CuSbTe2 in Pna2_1 | r²SCAN+rVV10 | formation energy: 0.00 eV/atom
Sr2RhAu3Ge4 in P-4m2 | r²SCAN | formation energy: -0.54 eV/atom
Zr3CoIr2Ga2Al in Amm2 | r²SCAN | formation energy: -0.82 eV/atom
CaAg3Ga2 in P6/mmm | r²SCAN | formation energy: -0.23 eV/atom
Ba3YMo2O9 in C2/m | r²SCAN+U | formation energy: -2.90 eV/atom
LaPt2Zn4 in P4_2/mnm | r²SCAN | formation energy: -0.74 eV/atom
Pd4AuB in C2/c | r²SCAN | formation energy: -0.23 eV/atom
La3Bi in Pm-3m | r²SCAN+rVV10 | formation energy: -0.63 eV/atom
Ti8IrAl2 in Immm | r²SCAN | formation energy: -0.35 eV/atom
NaRuP2O7 in C2 | r²SCAN | formation energy: -2.03 eV/atom
Ca6N3IBr2 in P-3m1 | r²SCAN | formation energy: -1.55 eV/atom
Y2Fe7B3 in P6/mmm | r²SCAN | formation energy: -0.21 eV/atom